Simulation summary

## LiBaP (P6_3/mmc, hexagonal), n-type conduction
HSE06 with spin–orbit coupling results
highest power factor over relaxation time (300 K): 15 ×10¹⁰ W/(m K² s)
highest power factor over relaxation time (600 K): 42 ×10¹⁰ W/(m K² s)
highest power factor over relaxation time (900 K): 74 ×10¹⁰ W/(m K² s)

## KZnAs (P6_3/mmc, hexagonal)
r2SCAN and r2SCAN+rVV10 results
static dielectric constant: 11.6

## Cu3PSe2S2 (Pmn2_1, orthorhombic)
r2SCAN results
non-polar reference's energy above the crystal: 221 meV/atom

## PbTa2V2O11 (R-3m), electrons
HSE06 with spin–orbit coupling results
Seebeck coefficient at 900 K (doping 1e+18 per cm³): -727 μV/K
Seebeck coefficient at 900 K (doping 1e+19 per cm³): -529 μV/K
Seebeck coefficient at 900 K (doping 1e+20 per cm³): -336 μV/K
Seebeck coefficient at 900 K (doping 1e+21 per cm³): -165 μV/K